First-principles data

ZrMo3Se2Te6 (P3m1, #156) by vdW-DF2 → electronic density of states near the Fermi level (within about 0.4 eV) 0.300 states/eV per atom
NbCo6Cu5 (Cmmm, #65) by HISS (remark: doubtful: it relaxed to a cell whose proportions differ from the given one's by over 8%) → electronic density of states near the Fermi level (within about 0.4 eV) 0.288 states/eV per atom, spin polarization ratio near the Fermi energy -6.71 %, largest atomic spin magnetic moment 1.945 Bohr magnetons
Ni3Ir2PtCu9 (Cm, #8) by PET-OMat-S (machine-learned potential) → volume per atom 12.5 A^3/atom
Pb4GeTe5 (I4) by DFT-LDA → computed direct band gap 0.924 eV
InSiTe3 (P-31m, #162) by vdW-DF-C09 (remark: doubtful: it includes the strain energy of another functional's geometry) → ΔHf -0.19 eV per atom
Cs2LiYI6 (Fm-3m), +2% uniaxial strain along [110] by r²SCAN (remark: doubtful) → orientationally averaged effective hole mass (harmonic average) 0.942 m_e
LiRhSe2 (P-3m1) by WC → volume per atom 17.7 A^3/atom
Ba2MgMoO6 (Fm-3m, #225) by r2SCAN+rVV10 → volume per atom 13.1 A^3/atom
NiCu (Pm-3m, #221) by DFT-LDA (remark: doubtful: it includes the strain energy of another functional's geometry) → ΔHf 0.09 eV per atom
CoCu15 (P-6m2, #187) by GGA-PBEsol → bulk modulus B 169 GPa
Ti2PtSe6 (C2/m, #12), under 3 GPa by r2SCAN+D3(BJ) → longest Se–neighbour distance in the first coordination sphere 2.539 Å, change in cell volume -6.885 %
HgPb3Se2Te2 (Cmmm), -1.2% biaxial strain in the (010) plane by vdW-DF2 → volume per atom 34.4 A^3/atom
La2AlInO6 (R-3), on the lattice of La2ScAlO6 by QSGW → computed direct band gap 7.573 eV, median energy of optical excitations 11.79 eV
TiSb3P (Pm), +3% uniaxial strain along [010], other dimensions held by r2SCAN+SOC → computed energy gap 0.00 eV
Pu2Au2In (P4/mbm) by r²SCAN (remark: not the ground state) → magnetic moment 2.22 μB per atom
niobium monosulfide (P-6m2, #187), +2% biaxial strain parallel to (10-10) by DFT-LDA → electronic density of states near the Fermi level (within about 0.2 eV) 0.657 states/eV per atom, average Fermi velocity 5.512 10⁵ m/s